Simulation summary

trigonal YScInN3 (space group P-3m1, #164) (+3% equibiaxial strain in (0001)) was studied in PBE, where its calculated lowest direct bandgap equals 1.256 eV.